Simulation summary

| Formula | Method | Remark | Work of separation [J m-2] |
|---|---|---|---|
| P42/mnm IrO2(100) on I-42d CdSnAs2(101) | r2SCAN+rVV10 | this method failed a lab check: work of separation | 1.02 |